Calculated properties

rev-vdW-DF2 gives Ge$_2$SbAuTe$_5$ (P3m1, #156) an E$_f$ of -0.05 eV atom⁻¹.
PBEsol predicts that ordered MgSn$_{0.5}$Ge$_{0.5}$O$_3$ (Cm, #8) ((100) plane strained biaxially by -1.5%, remaining dimensions unchanged) has a calculated band gap of 0.50 eV.
PBE predicts that GeBiGaSe$_4$ (I$\bar{4}$m2, #119) has a volume of 25.4 Å^3/atom.
r2SCAN predicts that Ir$_2$NbVO$_8$ (Pmmm, #47) has a magnetization M of 0.05 μ_B/atom.
PBE predicts that delafossite AgTaN$_2$ (under biaxial strain of +1% in the (0001) plane) has a conduction-band effective mass of 0.36 m₀.
PBEsol predicts that Pt$_3$NiAl$_4$ (R3, #146) (under biaxial strain of +2.4% in the (0001) plane) has an out-of-plane strain ε$_⊥$ for the (0001) orientation of -2.064 %.
PBE predicts that Ge4SSe3 (Pm) has a hole effective mass m$_h$* harmonically averaged over directions of 0.597 m₀.
PBE predicts that Ru (Fm-3m) has a single-crystal elastic constant C44 of 241.4 GPa, a ν (Hill average) of 0.251, a polycrystalline longitudinal sound velocity of 6.738 km s⁻¹, a polycrystalline transverse sound velocity of 3.887 km s⁻¹ and a θ$_D$^el of 535.1 K. Experiment gives Ru (P63/mmc) a longitudinal speed of sound of 6530 m/s and a transverse speed of sound of 3668 m/s (polycrystal, 293 K). Experiment gives Ru (hcp, P63/mmc) a Poisson's ratio of 0.25 (298 K, annealed). Experiment gives Ru (hexagonal, P63/mmc) a Debye temperature of 600 K (approximate).
revPBE gives a free-standing 2D crystal of cobalt ditelluride a density of states within about 0.2 eV of the Fermi energy of 0.675 states/eV per atom.
r2SCAN predicts that Sr$_2$MnFeO$_6$ (P4/mmm, #123) (under biaxial strain of +1.6% in the (100) plane) has a density of states within about 0.2 eV of the Fermi energy of 0.117 states/eV per atom, a spin polarization near the Fermi level of 43.78 % and a largest local magnetic moment (spin contribution) of 3.307 μ_B.
PBEsol gives TiNbCo$_4$ (F$\bar{4}$3m, #216) (under biaxial strain of +1.2% in the (111) plane) a magnetization M of 0.17 μ_B/atom.
PBEsol predicts that NaCrMn3O8 (P-1) has an E$_f$ of -1.85 eV atom⁻¹.
r2SCAN gives SrVFeO$_4$ (Cm, #8) a largest local magnetic moment (spin contribution) of 3.870 μ_B.
HSE06 predicts that C54 RuAl$_2$ has a calculated lowest direct bandgap of 1.703 eV.
HSE06@PBE predicts that a free-standing 2D crystal of BiSbSeTe$_2$ (ε$_{xx}$ = +3%, other strain components zero, x ∥ shortest lattice vector) has a calculated lowest direct bandgap of 1.331 eV.
LDA predicts that a free-standing 2D crystal of antimony telluride (+2% in-plane biaxial strain) has an ionization potential (IP) of 5.31 eV.
PBE+D3(BJ) predicts that MoReS$_3$Se (P3m1, #156) has a volume of 17.5 Å^3/atom.
PBEsol predicts that ordered In$_{0.5}$Ga$_{0.5}$P (P3m1, #156) (remark: doubtful) has an E$_f$ of -0.27 eV atom⁻¹.
PBEsol gives InGa$_2$N$_3$ (P3m1, #156) a calculated lowest direct bandgap of 0.438 eV.
PBE gives silver cobalt oxide (P4/mmm, #123) (at a pressure of 16 GPa) (remark: not the ground state) a volume of 10.4 Å^3/atom.
PBEsol gives GaNbTe$_4$ (P2/m, #10) (remark: doubtful: it includes the strain energy of another functional's geometry) an E$_f$ of -0.20 eV atom⁻¹.
PBEsol predicts that a free-standing 2D crystal of platinum diselenide (+3% in-plane biaxial strain) has a calculated lowest direct bandgap of 1.230 eV.
MACE-MPA-0 (machine-learned potential) gives TaHfC2 (P4/mmm) (remark: without LO-TO splitting) a top zone-centre optical mode of 638 cm^-1.
PBE predicts that WC-type MoN (P-6m2) (-3% biaxial strain in the (0001) plane) (remark: without LO-TO splitting) has a top zone-centre optical mode of 519 cm^-1.
LDA gives manganese phosphorus trisulfide (C2/m, #12) (+0.75% strain applied along the [010] axis) (remark: doubtful) a hole effective mass m$_h$* harmonically averaged over directions of 1.080 m₀.
r2SCAN gives a free-standing 2D crystal of ordered W$_{0.5}$Mo$_{0.5}$STe (+1.2% in-plane biaxial strain) a calculated lowest direct bandgap of 1.239 eV.
PBE predicts that CdHgSnSe$_4$ (I$\bar{4}$, #82) has a lowest ω$_{opt}$(Γ) (< 0 if imaginary) of 42.43 cm^-1.
PBEsol predicts that Ba$_2$HfO$_4$ (I4/mmm, #139) (-3% strain applied along the [001] axis) has a length of lattice vector a of 4.175 angstrom, a unit-cell edge length c of 13.04 angstrom, a volumetric mass density of 7.558 g/cm^3, a mean nearest-neighbour distance of 2.208 angstrom, a shortest O–X distance (X in the first shell) of 2.060 angstrom and a maximum distance from O to its first-shell neighbors of 2.087 angstrom.
LDA gives La2Ag4ZnGa (R-3m) a volumetric mass density of 8.493 g/cm^3, a mean nearest-neighbour distance of 2.749 angstrom, a length of lattice vector a of 5.004 angstrom, a unit-cell edge length c of 22.84 angstrom and an average nearest-neighbor distance at the 14-coordinate Zn site of 3.197 angstrom.
PBE+D3 predicts that In3GaO6 (R3) (+3.6% shear strain between [0001] and [11-20]) has a calculated band gap of 1.05 eV.
MACE-MPA-0 (machine-learned potential) predicts that TaCo6Ge6 (P6/mmm) (+2% uniaxial strain along [1-100]) has a strain energy of 3.487 meV per atom and a uniaxial stress σ (positive in tension) of 4.256 GPa.
vdW-DF-cx predicts that ordered Mg$_{0.5}$Cd$_{0.5}$Sn$_{0.5}$Ge$_{0.5}$O$_3$ (R3, #146) has a volume of 11.4 Å^3/atom.